First-principles data

Crystal  Space group  Method  Result  experiment
Sr4Ti3O10  I4/mmm  r²SCAN  theoretical density 5.06 g/cm3; E_hull (compound itself excluded from the hull) -1 meV atom⁻¹; atomization energy per atom 6.33 eV/atom  -
TiV2Mo3B4  Amm2  r²SCAN  theoretical density 7.41 g/cm3; E_hull (compound itself excluded from the hull) 2 meV atom⁻¹; atomization energy per atom 6.28 eV/atom; DOS at EF 0.29 per eV per atom  -
VF3  R-3c  r2SCAN+U  theoretical density 3.57 g/cm3; E_hull (compound itself excluded from the hull) -127 meV atom⁻¹  density = 3.36 g/cm³ (rhombohedral)
Ho2MgGe2  P4/mbm  r²SCAN  theoretical density 7.60 g/cm3; E_hull (compound itself excluded from the hull) -27 meV atom⁻¹; DOS at EF 0.25 per eV per atom  -
Ag7Te2Br3  Cmc21  r²SCAN  theoretical density 6.75 g/cm3; E_hull (compound itself excluded from the hull) 27 meV atom⁻¹; atomization energy per atom 2.64 eV/atom  -
Sc8InSe4  I4/m  r²SCAN  theoretical density 4.46 g/cm3; E_hull (compound itself excluded from the hull) 155 meV atom⁻¹; atomization energy per atom 4.53 eV/atom; DOS at EF 0.54 per eV per atom  -
HgAs2  P63/mmc  optB86b-vdW  theoretical density 7.38 g/cm3; DOS at EF 0.11 per eV per atom  -
SrCaAl2Si2N6  P1  r²SCAN  theoretical density 3.71 g/cm3; E_hull (compound itself excluded from the hull) 12 meV atom⁻¹; atomization energy per atom 5.58 eV/atom  -
NiPdTe  Pnma  r²SCAN  theoretical density 9.75 g/cm3; E_hull (compound itself excluded from the hull) 28 meV atom⁻¹; atomization energy per atom 3.91 eV/atom; DOS at EF 0.48 per eV per atom  -
BaSm2PtO5  P4/mbm  r²SCAN  theoretical density 8.94 g/cm3; E_hull (compound itself excluded from the hull) -32 meV atom⁻¹  -
LuOBr  P4/nmm  rev-vdW-DF2  theoretical density 7.60 g/cm3; E_hull (compound itself excluded from the hull) 21 meV atom⁻¹  -
In2BiTe  R-3m  r²SCAN  theoretical density 7.74 g/cm3; E_hull (compound itself excluded from the hull) 93 meV atom⁻¹; DOS at EF 0.36 per eV per atom  -
YNi2Ge2  I4/mmm  r²SCAN  theoretical density 7.34 g/cm3; E_hull (compound itself excluded from the hull) -44 meV atom⁻¹; atomization energy per atom 4.95 eV/atom; DOS at EF 0.61 per eV per atom  -
ScReSi  Pnma  r²SCAN  theoretical density 9.00 g/cm3; E_hull (compound itself excluded from the hull) -35 meV atom⁻¹; atomization energy per atom 6.11 eV/atom; DOS at EF 0.38 per eV per atom  -
CsTeSe3  P21/c  r2SCAN+rVV10  theoretical density 4.92 g/cm3; E_hull (compound itself excluded from the hull) -19 meV atom⁻¹; atomization energy per atom 2.84 eV/atom  -
MgP2  Pna21  r²SCAN  theoretical density 2.07 g/cm3; E_hull (compound itself excluded from the hull) 63 meV atom⁻¹; atomization energy per atom 3.31 eV/atom  -